Simulation summary

compound; symmetry; functional; result
Zr2B2N; R-3m; r²SCAN; "calculated density 6.57 g/cm³; signed distance to the hull of all other phases (positive above) 51 meV per atom; cohesive energy 7.08 eV/atom; DOS at the Fermi level 0.22 per eV per atom"
DyK₃F₆; No. 225; r²SCAN; "calculated density 3.28 g/cm³; signed distance to the hull of all other phases (positive above) 108 meV per atom"
Ni₂CaNaN₂; No. 134; r²SCAN; "G 51 GPa; E 130 GPa"
Sb₂F₅; No. 4; r2SCAN+rVV10; calculated energy band gap 1.7 eV